First-principles data

When MgO3Zn2 (P3m1) (-3% biaxial strain in the (0001) plane) is calculated with CHGNet 0.3.0 (machine-learned potential), the average volume per atom is 12 A^3/atom.